First-principles data

Q: What does r2SCAN meta-GGA give for Pd5Pt4In4 [I4/m]?
A: The mean Bader basin volume (Pd) is 16.5 Å³, the mean Bader basin volume (Pt) is 18.4 Å³ and the mean Bader basin volume (In) is 14.4 Å³.